DFT results

Rb2PtClF3 [Amm2] by DFT-r2SCAN → Cl quadrupolar coupling constant CQ (absolute value) 41.9 MHz, highest Cl NQR frequency 20.9 MHz
Co2CuGe2 [Pmma] by DFT-r2SCAN → ΔHf -0.06 eV/atom